Calculated properties

OH-terminated m-HfO2(001) (7.6 bridging OH nm⁻²), Hf atom (in C7H12HfNO; bonded to O, N and 5 C, and to 3 O of the surface) of the adsorbed product of the step O-Hf(C5H5)(NMe2)2* + H2O → O-Hf(C5H5)(NMe2)(OH)* + HNMe2 (earlier: HfCp(NMe2)3 binds at O-H and loses NMe2 as HNMe2), areal coverage of 0.95 per square nanometer / r2SCAN+rVV10 (remark: the product may have lower forms) / height above the adsorbate-free surface's top heavy atom: 1.1 Å